Computed values

HSE06+D3(BJ) gives Hf3Se2 in I4/mmm, #139 (remark: without LO-TO splitting) a highest zone-center phonon of 216 cm⁻¹.

PBEsol gives BSi2As in I-42d a bulk modulus of 111 GPa.

rSCAN gives N2SiZn in I-42d, #122 an electron effective mass of 0.35 electron masses.

SevenNet-l3i5 (machine-learned potential) gives BaMgO8Si2Zn2 in P-3, #147 a lowest optical phonon at the zone centre (negative if imaginary) of 102.8 cm⁻¹.

PET-OMat-S (machine-learned potential) predicts that Hg4MgSe4Te in I-4m2, #119 (biaxially strained by +3.6% in the (001) plane) has an energy relative to the unstrained cell of 8.884 meV/atom and a mean in-plane stress, positive in tension of 1.238 GPa.

HSE06 predicts that Ba4I4S3Se in C2, #5 has a volume of 38.2 Å³ per atom.

r2SCAN-L gives Pb2ZnSe2Te in P-3m1 a formation energy of -0.48 eV per atom.

PET-MAD-S 1.6 (machine-learned potential) gives S3SeZr8 in Imm2, #44 a bulk modulus of 109 GPa.

PET-OMat-S (machine-learned potential) gives As2HfNa2 in P-3m1, #164 an elastic constant C44 of 30.17 GPa, a Poisson's ratio (Hill average) of 0.207, a longitudinal speed of sound in a polycrystal of 3.230 km/s, a transverse speed of sound in a polycrystal of 1.962 km/s and an elastic Debye temperature of 225.5 K.

LDA+SOC predicts that Li3S4Sb in P-43m, #215 (remark: doubtful: it includes the strain energy of another functional's geometry) has a formation energy of -0.90 eV per atom.

mBEEF gives L12 TaCo3 in Pm-3m (+0.8% biaxial strain in the (111) plane) a calculated band gap of 0.00 eV.

r2SCAN predicts that Al6MoNb in P4/mmm, #123 has a density of states within about 0.2 eV of the Fermi level of 0.420 states/eV per atom.

PET-OMat-S (machine-learned potential) predicts that MoO6RbTe in P312, #149 (+1% [0001] uniaxial strain) has a volume of 17.8 Å³ per atom.

HSE06 predicts that BaI4Sr in R-3m, #166 has a formation energy of -2.02 eV per atom.

PBEsol predicts that F4LaLu3Se4 in Imm2, #44 has a bulk modulus of 98 GPa.

PBEsol gives NbPd2V in P4/mmm, #123 (cell parameters taken from TaNbPd2) a density of states within about 0.2 eV of the Fermi level of 0.990 states/eV per atom and a mean Fermi velocity of 3.676 10⁵ m/s.